First-principles data

compound, case, functional, remark, transition-state energy (relative to the free gas and the empty glass) [eV]
non-crystalline Nb₂O₅, "reaction Nb-O + HF → Nb-F + H-O of one molecule with one Nb-O bond, averaged over 3 representative bonds", r2SCAN on r2SCAN+rVV10 geometries, "barely checked against measurements; a learned potential made the glass; probably about 0.2 eV too low, to judge by coupled cluster on molecules; the search is unsure in glasses with a metal; many such bonds gave no path; at some sites the attacked bond doesn't fully break; at some sites a higher saddle may lie on the way", 0.42